DFT results

optB88-vdW//rev-vdW-DF2 run on reaction Al(Me-amd)* → Al* + Me-amd* on Al-terminated θ-CuAl2(001) precovered with 8.2 N per nm², 1.46 nm² cell, Me-amd: N,N'-dimethylacetamidinate (remark: this method puts whole depositions too far uphill; the surface itself rearranges; the layer rearranges into a higher form than its reference, and a lower one may exist; an adsorbed atom has sunk below the surface; the search may have missed a lower arrangement of the layer; may include a further rebuilding of the surface) finished: reaction energy for separately adsorbed reactants and products = -0.41 eV
optB86b-vdW on r2SCAN geometries run on NiAl (nickel monoaluminide) [Pm-3m], Mg diffusion via vacancies, on Ni's site, paired with a vacancy of Ni (remark: the same calculation in r2SCAN missed its lab check; an upper bound) finished: diffusion activation energy at constant vacancy concentration = 2.44 eV
a collision-limit estimate on PBE0-D3(BJ) run on gas-phase reaction BF(OH)2 → BF(OH) + OH (remark: not checked against measurements) finished: upper limit of log10 k∞ (k∞ in s⁻¹) at 200 °C = -47.9, upper limit of log10 k∞ (k∞ in s⁻¹) at 300 °C = -36.3, upper limit of log10 k∞ (k∞ in s⁻¹) at 400 °C = -28.2
LAK on r2SCAN+rVV10 geometries run on 2H-MoS2 (P63/mmc) substitutionally doped with niobium to 3.7×10²⁰ cm⁻³ (2% of the molybdenum sites), bulk layered crystal, periodic array of neutral dopants, at the undoped r2SCAN+rVV10 lattice, no spin-orbit coupling (remark: not checked against measurements) finished: E_VBM − EF (pristine host, rigid bands, equal hole concentration) = 0.243 eV, density of states at the Fermi energy for a rigid-band model of the pristine host with equal hole density = 2.3e+21 per eV per cm³
rev-vdW-DF2 run on step in which adsorbed TaI5 and adsorbed AlCl3 react to give adsorbed AlCl3I and adsorbed TaI4 on Al-terminated Al3Ta(110) (remark: this method missed its lab check; close to its periodic image, so may depend on the cell's size; further bonds break past the saddle) finished: barrier height from the separately adsorbed reactants = 0.54 eV
r2SCAN+rVV10 run on bare TiN(100), reaction [C4H7O]* + Ru(tmm)(CO)3 → [C4H7O]Ru(tmm)(CO)2* + CO (Ru(tmm)(CO)3 = tricarbonyl(trimethylenemethane)ruthenium) at a full inhibitor layer of butanal (bound by butanal → C4H7O* + ½ H2; 5.6 per nm²), 1.78 nm² cell (remark: not checked against measurements; the separated products may be too high) finished: overall reaction energy, separated reactants to separated products = 2.26 eV
transition-state theory on r2SCAN+rVV10 run on Si(001)-(2×1):H surface, apart from the reacting sites, reaction SiH2Cl2(g) → SiH2Cl* + Cl* (dissociative adsorption) at the two atoms of one dimer (bare Ge and bare Ge), 2.36 nm² cell (remark: this method missed its lab check on barriers) finished: log10 of the surface reaction rate constant in s⁻¹, starting from the adsorbed state, at 800 °C = 10.5, log10 of the surface reaction rate constant in s⁻¹, starting from the adsorbed state, at 1000 °C = 10.7
PBE0-D3(BJ)//ωB97X-D3(BJ) run on gas-phase dissociative ionization e⁻ + AsHMe2 → AsHMe + CH3⁺ + 2 e⁻ (remark: not checked against measurements) finished: 0 K thermochemical threshold energy = 12.65 eV
harmonic transition-state theory on optB88-vdW//rev-vdW-DF2 run on reaction AlCpI* → AlI* + (Cp)* on Al-terminated Al3Ti(110) (remark: the same calculation in rev-vdW-DF2 missed its lab check on barriers) finished: lg(k_fwd/s⁻¹) at 200 °C = 7.2, lg(k_fwd/s⁻¹) at 300 °C = 8.1, lg(k_fwd/s⁻¹) at 400 °C = 8.8, common logarithm of the rate constant of the back reaction in s⁻¹ per site, at 300 °C and unit coverages = 10.7
HSE06-D3//r2SCAN+rVV10 run on MeSO3H adsorbed on α-cristobalite SiO2(101) with 4.9 single silanols per nm², coverage 0.61 per nm², intact (remark: the same calculation in r2SCAN+rVV10 missed its lab check) finished: binding energy to the surface (negative if bound) = -1.06 eV
LAK run on H interstitial in a metal–insulator–metal stack of amorphous Al2O3 with Ru(0001) electrodes, 9.0 Å from the electrode's outer plane at interface 2, in the amorphous Al2O3, 10.5×10¹³ per cm² (remark: one site in one model; includes a wider rearrangement of the stack; far spins add noise; only one void was searched; not checked against measurements) finished: formation energy with EF at the electrode Fermi level, relative to H2 molecules = -0.01 eV
scalar-relativistic MP2 run on isolated Mg⁰–Te⁰ atom pair, lowest electronic state found, relative to the separate atoms (remark: not checked against measurements) finished: interatomic potential at 1.2 Å = 46.15 eV, interatomic potential at 1.3 Å = 31.50 eV, interatomic potential at 1.4 Å = 21.61 eV, interatomic potential at 1.5 Å = 14.65 eV, interatomic potential at 1.6 Å = 9.615 eV, interatomic potential at 1.8 Å = 3.300 eV
r2SCAN+rVV10//rev-vdW-DF2 run on Co5B16 [Pmma] (remark: not checked against measurements) finished: formation energy = -0.12 eV/atom
ωB97M-V//ωB97X-D3(BJ) run on the gas-phase dissociation W(tBu)Cl5⁻ → WCl5⁻ + tBu (remark: not checked against measurements; far from the other functionals) finished: D(0 K) = 0.83 eV
r2SCAN+rVV10 run on bare W(110), reaction Zr(NMe2)4 → Zr(NMe2)3* + NMe2* (Zr(NMe2)4 = tetrakis(dimethylamido)zirconium) at a full inhibitor layer of acetylacetone (enol) (bound by Hacac → C5H7O2* + ½ H2; 2.7 per nm²), 1.48 nm² cell (remark: not checked against measurements; the inhibitors move aside, over an unknown barrier) finished: energy change of reaction from isolated reactants to adsorbed products = 1.08 eV
HSE06 on r2SCAN geometries run on a-InGaZnO (In:Ga:Zn = 2:2:1), O atom (neighbours Ga at 1.90 Å (which has 4 O), In at 2.13 Å (4 O), Ga at 2.19 Å (5 O), In at 2.37 Å (6 O); 2.39 Å from the defect) at interstitial H (charge 0; as H on metal; nearest metals In at 2.3 Å, Ga at 2.3 Å, In at 2.4 Å, Ga at 2.4 Å and Ga at 2.9 Å) (remark: a learned potential made the glass; this form is never the stable one in HSE06) finished: spin-up minus spin-down s-electron count in the atomic PAW sphere = 0.003 electrons, atomic p spin population (PAW sphere) = 0.069 electrons
B3LYP-D4/C-PCM with no outer waters run on [CoF3(OH)]²⁻(aq), tetrahedral, quartet finished: highest normal-mode frequency (harmonic) = 3804 cm-1
PBE0-D3(BJ) run on gaseous SiMe3(SiMe3) finished: r(Si-C) between the central atom and the ligand = 1.883 Å, Si-Si distance (centre to ligand) = 2.349 Å, intrinsic atomic orbital (IAO) charge of the central Si atom = 0.86 e
transition-state theory on r2SCAN+rVV10 run on amorphous HfO2 surface with an OH density of 6.7 nm⁻², reaction O-H* + HfCp2Me2 → O-Hf(C5H5)2Me* + CH4 (HfCp2Me2 = bis(cyclopentadienyl)dimethylhafnium) at a full inhibitor layer of bis(dimethylamino)dimethylsilane (bound by SiMe2(NMe2)2 + H* → SiC4H12N* + C2H7N; 1.7 per nm²), less one molecule per cell,, 1.19 nm² cell, gas at 10 Pa (remark: not checked against measurements; one patch of a glass that a learned potential made; with estimated vibrations) finished: activation energy of the reaction from the adsorbed state, from the local Arrhenius slope at 250 °C = 1.00 eV, log10 of the prefactor of the reaction from the adsorbed state in s⁻¹ at 250 °C = 10.8, log10 of the surface reaction rate constant relative to the adsorbed state, k in s⁻¹, T = 250 °C = 1.2, log kb (base 10, backward reaction, s⁻¹) at 250 °C = -11.8, Ea,des of the gaseous product at 250 °C (Arrhenius) = 0.13 eV, log₁₀ of the Arrhenius prefactor for desorption of the gaseous reaction product, in s⁻¹, at 250 °C = 12.9
LC-ωPBE-D3(BJ)/SMD//B3LYP-D4 run on etch reaction of Si(SiH3)F2-SiH3 with NH4⁺/F⁻ (silicon cluster model, Si-Si bond breaking, aqueous), 3 further explicit waters, etchant at 1 mol/L, its parts already together, associative path (remark: this method missed its lab check) finished: maximum Gibbs energy rise from the reactants or any minimum to a later transition state at 25 °C = 82.4 kJ/mol, log10 of the pseudo-first-order Eyring rate constant per bond in s⁻¹ at 25 °C and 1 mol/L preassociated etchant = -1.6
hybrid DFT (HSE06) run on O_Te in free-standing monolayer GaTe finished: stable charge state at midgap Fermi level = 0.00 e, q of the only stable charge state = 0.00 e
DLPNO-CCSD(T)/CBS//B3LYP-D4 plus ωB97M-V/SMD solvation with no outer waters run on [In(H2O)6]³⁺ + C2H3N4⁻ ⇌ [In(C2H4N4)(OH)(H2O)4]²⁺ + H2O in water, ligand, in any protonation state: 3-amino-1,2,4-triazole (remark: the same calculation in ωB97M-V/SMD missed its lab check; the method's mean absolute error on like measurements is 9.5 log units) finished: log10 of the stability constant at 25 °C = 21.1
r2SCAN ΔSCF run on amorphous indium-zinc oxide (1:3 In:Zn), metal with a share of the trapped electrons at an O vacancy (charge 0) (remark: not checked against measurements; a learned potential made the glass; most sites may ionize in a larger cell; some sites include a lasting rearrangement of the glass) finished: avg. ΔBE(In 3d) (14 In sites, vs. mean In BE of the defect-free film) = -0.33 eV, minimum In 3d core-level shift (CLS) across 14 In sites, referenced to the mean In binding energy in the defect-free film = -0.59 eV, maximum ΔEB(In 3d) over 14 In-occupied sites, referenced to the mean for In in the defect-free film = 0.09 eV, 1σ spread of the In 3d core-level binding-energy shift over 14 sites where that atom is In = 0.22 eV, average In 3d chemical shift for indium bonded to 4 O (10 sites, relative to the mean indium binding energy in the defect-free film) = -0.28 eV, average In 3d chemical shift for indium bonded to 5 O (3 sites, relative to the mean indium binding energy in the defect-free film) = -0.48 eV
CCSD(T)//ωB97X-D3(BJ) run on e + MoO2(NH2) → O + MoO(NH2)+ + 2e (dissociative ionization, gas phase) (remark: not checked against measurements; some of this molecule's thresholds have a large triples correction) finished: 0 K thermochemical threshold energy = 14.35 eV
DFT (r2SCAN) run on calcium-doped Hf0.5Zr0.5O2 in the polar Pca2_1 phase, Ca on 3.12% of cation sites with compensating V_O on 1.56% of O sites, (111) film at -3% biaxial strain, one quasi-random Zr16Hf15CaO63 cell, single domain, axis 1 the long one and 3 along the polarization as counted from fluorite (remark: not checked against measurements) finished: stiffness tensor element c44 = 86 GPa, stiffness tensor element c55 = 84 GPa, stiffness tensor element c66 = 120 GPa
r2SCAN with semicore states run on amorphous indium-zinc oxide (1:1 In:Zn), O atom (bonded to 3 In and 1 Zn at 1.95 to 2.28 Å), defect-free, quenched sample 2 (remark: such values missed their lab check; a learned potential made the glass) finished: ¹⁷O quadrupolar coupling constant C_Q = -2.03 MHz
r2SCAN+rVV10 run on 3R-indium monoselenide, Ti interstitial defect (remark: the spin is unsure; a lower state may be missing) finished: no. of unpaired e⁻ (charge +2) = 2, no. of unpaired e⁻ (charge +1) = 3, Ti local moment for q = +2 (PAW sphere) = 1.59 μB, Ti local moment for q = +1 (PAW sphere) = 1.83 μB
RPBE run on Zr(0001) substrate with a pseudomorphic Ti coating (remark: the same calculation in r2SCAN+rVV10 missed its lab check on wetting; the slab's magnetism may be an artefact) finished: formation energy per atom of monolayer 1 relative to the unstrained bulk metal (negative = wetting) = 0.24 eV, film growth energy per atom for monolayer 2, referenced to the relaxed bulk metal = 0.13 eV, difference in surface energy between the 1 ML-covered and clean substrate, film atoms referenced to the bulk metal = 0.43 J/m², binding energy per atom of the first monolayer relative to free atoms (positive = bound) = 4.57 eV, energy of the substrate-capped first monolayer relative to the uncapped overlayer, per film atom = -0.12 eV
r2SCAN+rVV10 run on bare Ru(0001), reaction TaCl5 → TaCl4* + Cl* (dissociative adsorption), 1.01 nm² cell finished: transition-state Bader charge of the reacting Ru atom = -0.15 e, transition-state Bader charge of the reacting Ta atom = 2.01 e, transition-state Bader charge of the reacting Cl atom = -0.48 e
rev-vdW-DF2 run on CCCC* → 2 C2* on Al/Ir-terminated IrAl(110) (remark: this method missed its lab check) finished: barrier height from the adsorbed reactant to the transition state = 1.41 eV
HSE06 on r2SCAN geometries run on low-density a-InGaZnO4 model with ρ = 5.53 g·cm⁻³, In atom (bonded to 5 O; 3.62 Å from the defect) at an O vacancy holding two H (charge 0; as two H on metals; the missing O was bonded to 2 In and 2 Zn; nearest metals In at 2.0 Å, Zn at 2.2 Å, In at 2.3 Å, Zn at 2.5 Å and Zn at 3.5 Å) (remark: such values missed their lab check, which had only other elements; a learned potential made the glass; the sign means little, as η is near 1) finished: ¹¹⁵In nuclear quadrupole coupling constant (C_Q) = -225 MHz
ωB97M-V/SMD//B3LYP-D4 with no outer waters run on [Ge(C2O4)(OH)4]²⁻(aq), octahedral, singlet, ligand bound by 2 carboxyl O; ligand, in any protonation state: oxalate finished: HOMO energy = -9.848 eV, lowest virtual orbital energy εL (possibly a diffuse state) = 0.848 eV, continuum solvation energy = -823.4 kJ/mol, dipole moment about the center of mass = 8.34 D